Formula  Space group  Case  Method  Remark  Result
GaSb  F-43m  slip by 1/6[11-2] on (111), in the glide set, under 2% compressive biaxial strain in the plane  LDA on r²SCAN geometries  not checked against measurements  unstable stacking energy, atoms relaxed only perpendicular to the fault plane 1171 mJ/m²; GSFE at full slip (normal relaxation only) 44.4 mJ/m²
indium  I4/mmm  shear displacement of 1/2[1-1-1] across the (110) slip plane  RPBE on r²SCAN geometries  not checked against measurements  unstable stacking energy, atoms relaxed only perpendicular to the fault plane 106 mJ/m²